[DFT-HSE06] 4H-silicon carbide, Fe at the Si position (Fe_Si), 4H polytype, charge 0, spin 2, on the hexagonal site of Si, about Cs symmetry, nucleus: Si with 4 C at 1.86 to 1.89 Å, 3.09 Å from the atom with the most spin, the lower in isotropic coupling's size of 2 such (remark: the isotropic part lacks core polarization): isotropic ²⁹Si hyperfine coupling a = -3.51 MHz, axial ²⁹Si hyperfine coupling b (A∥ = a + 2b) = -0.88 MHz
[DFT-HSE06] quartz (silica) [No. 154], H interstitial neighboring C at the Si position (H_i–C_Si), charge 0, spin 1/2, about C1 symmetry, nucleus: Si with 4 O at 1.60 to 1.61 Å, 2.93 Å from the atom with the most spin (remark: this charge is never the stable one; the isotropic part lacks core polarization): isotropic ²⁹Si hyperfine coupling a = -14.4 MHz, axial ²⁹Si hyperfine coupling b (A∥ = a + 2b) = -2.28 MHz